Task: estimate the rMS-RPBEl result for a sheet of ordered SnSe0.5Te0.5.
Answer: calculated E_g 0.41 eV

Task: estimate the HSE06 result for Fe7InN2 (Fm-3m) (under biaxial strain of +1.5% in the (001) plane).
Answer: calculated E_g 0.00 eV

Q: What does r2SCANh give for LiGaSnSe4 (Ama2)?
A: The calculated E_g is 1.27 eV.

Q: What does HSE06 give for ordered Mg0.5Zn0.5O (C2/m) (P = 16 GPa)?
A: The calculated E_g is 4.44 eV.
When Mg0.5Zn0.5O (alloy) is measured, the band gap is 4.5 eV (film).